Calculated properties

- YFeAl [Imma]: r2SCAN meta-GGA electric field gradient (EFG) Vzz at yttrium nuclei -2.53 ×10²¹ V/m², η of the EFG at Y 0.72, electric field gradient (EFG) Vzz at iron nuclei 3.32 ×10²¹ V/m², η of the EFG at Fe 0.82, electric field gradient (EFG) Vzz at aluminum nuclei 1.41 ×10²¹ V/m², η of the EFG at Al 0.02